Calculated properties

crystal; case; theory; remark; result
Hf0.75Zr0.25O2 (Pca2₁) doped with Si at 3.12% of the cation sublattice; 0 GPa, one Hf23Zr8SiO64 quasirandom supercell, spatially uniform +P to −P switching, cross-plane oxygen motion through Pbcm; PBEsol; "the same calculation in r2SCAN+rVV10 missed its lab check; real films switch at far lower fields"; "theoretical intrinsic coercivity from the steepest slope of the polarization-reversal path, forward 22.3 MV/cm; backward intrinsic coercive field (maximum-slope estimate from the switching path) 18.9 MV/cm"
otherwise H-terminated Ge(110); reaction I* + H* → HI(g) (recombinative desorption) at two top atoms that face each other across a trough (Ge-I and Ge-H), 1.36 nm² supercell; HSE06-D3(BJ)//r2SCAN+rVV10; not checked against measurements; net reaction energy to the desorbed, separated products 2.85 eV
SiH(CH3)3 on the (110) surface of molybdenum precovered with 2.9 (CH3)3CN species per nm²; supercell area of 1.75 nm²; rev-vdW-DF2; "this method missed its lab check on clean surfaces; an adsorbed state may be short-lived; it may split as it lands; the clean surface's cell may differ in width"; change in adsorption energy relative to the clean surface (positive = weaker binding) 0.04 eV
OH-terminated amorphous SiO2 (4.1 OH nm⁻²); "reaction O-H* + O-Sn(OMe)3* → (O)2Sn(OMe)2* + MeOH (later ligand exchange; following O-H* + Sn(OMe)4 → O-Sn(OMe)3* + MeOH; the grafted Sn is bonded to one O and one OH of the surface), cell area 1.45 nm²"; HSE06-D3(BJ)//r2SCAN+rVV10 with a ωB97M-V cluster correction; "not checked against measurements; one patch of a glass that a learned potential made"; "E(separated products) − E(initial state) 0.74 eV; E_adsorbed products − E_reactants, before desorption -0.08 eV; desorption energy of the gas-phase product 0.82 eV"